{"formula": "Ni–Hg pair (neutral atoms, isolated)", "case": "lowest electronic state found, spin-unrestricted", "xc": "scalar-relativistic r²SCAN", "⟨S²⟩ at 0.8 Å": 0.00, "⟨S²⟩ at 0.9 Å": 2.01, "⟨S²⟩ at 1 Å": 2.01, "⟨S²⟩ at 1.1 Å": 2.04, "⟨S²⟩ at 1.2 Å": 0.00, "⟨S²⟩ at 1.3 Å": 0.00}
{"formula": "amorphous In-Ga-Zn oxide (In:Ga:Zn = 2:2:1)", "case": "O atom (bonded to 1 In, 1 Ga and 2 Zn at 1.91 to 2.16 Å), defect-free, quenched sample 6", "xc": "LAK on r²SCAN geometries", "remark": "such values missed their lab check; a learned potential made the glass", "¹⁷O quadrupolar coupling constant C_Q [MHz]": 1.71}
{"formula": "amorphous InGaZnO4 network", "case": "one H2 molecule, at one cell's bottleneck, in a ring of 2 Ga, 1 In, 1 Zn and 4 O atoms, centred 1.75 Å from the nearest atom of the undisturbed glass, closest contact H to O 1.88 Å", "xc": "r²SCAN+rVV10", "remark": "a learned potential made the glass; for the intact gas, which may also react with the glass; a lower path may be missing", "length of the diffusive jump over the energy barrier [Å]": 3.6, "maximum net host-atom displacement Δr_max for the jump [Å]": 0.8, "energy barrier for that single jump from its higher-energy side at coarser settings [eV]": 0.47, "barrier height of that single hop above the lower of its two minima, at coarser numerical settings [eV]": 0.91}
{"formula": "bixbyite In2O3", "case": "Al_In–H_i center, in its lowest form at each charge", "xc": "HSE", "remark": "not checked against measurements", "ΔE_form at ε_vol = -1.5% (hydrostatic), q = +1, E_F at VBM [meV]": -133, "ΔE_form at ε_vol = +1.5% (hydrostatic), q = +1, E_F at VBM [meV]": 124, "ΔE_f at -2% biaxial strain in the (001) plane, lowest-energy defect orientation, q = +1, E_F = E_VBM [meV]": -212, "ΔE_f at +2% biaxial strain in the (001) plane, lowest-energy defect orientation, q = +1, E_F = E_VBM [meV]": 157, "strain-induced shift in formation energy for the lowest-energy defect orientation, uniaxial stress along [110], -1% strain, q = +1, E_F = E_VBM [meV]": -48, "strain-induced shift in formation energy for the lowest-energy defect orientation, uniaxial stress along [110], +1% strain, q = +1, E_F = E_VBM [meV]": 16}
{"formula": "methylated a-SiO2 (SiOCH model) with 2.8 Si-CH3 and 1.4 OH per nm²", "case": "reaction O-H* + HfCp(NMe2)3 → O-Hf(C5H5)(NMe2)2* + HNMe2 (HfCp(NMe2)3 = (cyclopentadienyl)tris(dimethylamido)hafnium), 1.45 nm² cell, gas at 10 Pa", "xc": "transition-state theory on rev-vdW-DF2//r²SCAN+rVV10", "remark": "this method missed its lab check on sticking probabilities; one patch of a glass that a learned potential made; the slab may have a lower form", "Arrhenius parameter E_a for the rate constant from the adsorbed state at 250 °C [eV]": 0.07, "log10 of the rate constant from the adsorbed state in s⁻¹ at 250 °C": 11.9, "log10 k_r (reverse reaction, k_r in s⁻¹) at 250 °C": 4.7, "log10 of the reaction probability per impingement at T = 250 °C": -0.2}
{"formula": "heavily lutetium-doped ZnO (P63mc, 2.78% of the zinc replaced, 1.2×10²¹ dopant atoms/cm³)", "case": "periodic array of neutral dopants, at the undoped r2SCAN lattice, no spin-orbit coupling", "xc": "HSE06 on r²SCAN geometries", "remark": "this method missed its lab check", "ΔE_BM (pristine host, rigid-band model, equal electron density) [eV]": 1.320, "m*_e,opt of the undoped host in the RBA at matched carrier density [m_e]": 0.447, "ħω_p (unscreened, undoped host in the RBA, equal electron density) [eV]": 1.90}
{"formula": "GaMe3 adsorbed on Co(0001), with a full layer of H in fcc hollows", "case": "coverage 1.19 per nm², intact", "xc": "vdW-DF2", "remark": "not checked against measurements", "ΔE_ads (negative means binding) [eV]": -0.47}
{"formula": "monoclinic HfO2", "case": "Sn_Hf–N_i center, charge -3, on the O site with 3 Hf at 2.04 to 2.14 Å", "xc": "r²SCAN", "q_Bader(O) for one atom 1.7 Å from the defect center [e]": -1.28, "q_Bader(Hf) for one atom 1.9 Å from the defect center [e]": 2.58, "q_Bader(Hf) for one atom 2.0 Å from the defect center [e]": 2.57, "q_Bader(O) for one atom 2.3 Å from the defect center [e]": -1.35, "q_Bader(O) for one atom 2.4 Å from the defect center [e]": -1.30, "q_Bader(O) for one atom 2.7 Å from the defect center [e]": -1.34}
{"formula": "beta-Si3N4", "case": "point defect Fe_i, charge +2, spin 2, about Ci symmetry, nucleus: Si with 4 N at 1.72 to 1.78 Å, 3.47 Å from the atom with the most spin, mean of 2 alike, the 3rd highest in isotropic coupling's size of 3 such", "xc": "DD-PBE0 on HSE06 geometries", "remark": "the isotropic part lacks core polarization", "Fermi-contact hyperfine coupling a for silicon-29 [MHz]": -0.12, "anisotropic ²⁹Si hyperfine constant b (A∥ = a + 2b) [MHz]": -0.35}
{"formula": "Si-site Sb at the symmetric tilt grain boundary with (112) boundary plane and [1-10] tilt axis in C11b MoSi2", "case": "one solute atom per 0.82 nm²", "xc": "r²SCAN", "remark": "not checked against measurements", "ΔW_sep per solute atom (Rice-Wang), solute at the most stable site of either fracture surface, negative for embrittlement [eV]": -2.00, "change in work of separation per unit area (solute at its most stable site on either fracture surface) [J/m2]": -0.39, "energy to transfer the solute from a substitutional site in bulk MoSi2 to its most stable site on either fracture surface [eV]": -2.90}
{"formula": "loss of one O atom from adsorbed MoOCl4 to the Mo(110) surface, leaving MoCl4* and O*", "xc": "RPBE//rev-vdW-DF2", "remark": "the saddle has no imaginary mode on a rigid slab; it probably has a faster way to split; further bonds break past the saddle", "intrinsic activation energy of the surface step, from the adsorbed reactant [eV]": 0.12, "transition-state energy relative to the gas-phase reactant [eV]": -3.76}
{"formula": "bare α-Al2O3(0001)", "case": "recoil ejection of Al from the surface, kick along the outward normal to the Al atom, which has 6 Al-O bonds to the surface and lies 1.01 Å below the highest atom, 1.37 nm² cell at 0 K", "xc": "r²SCAN", "mean length of its Al-O bonds to the surface (before the kick) [Å]": 1.88, "net atomic charge from Bader analysis of the Al atom about to be kicked [e]": 2.50, "mean Bader charge on the bonded O neighbors before the kick [e]": -1.66}